Q: What does r²SCAN give for ZrCoNi<sub>4</sub> (F-43m)?
A: The mean formation energy of a set of vacancies is 1.93 eV.

Q: What does r²SCAN give for CaY<sub>2</sub>Sb<sub>3</sub> (Immm)?
A: The mean formation energy of a set of vacancies is 1.47 eV.

Task: estimate the r²SCAN result for Ta<sub>3</sub>Ru<sub>8</sub>Al<sub>5</sub> (P4/mmm).
Answer: mean formation energy of a set of vacancies 2.87 eV

Task: estimate the r²SCAN result for Co<sub>3</sub>Al<sub>2</sub>Si (P-3m1).
Answer: mean formation energy of a set of vacancies 1.08 eV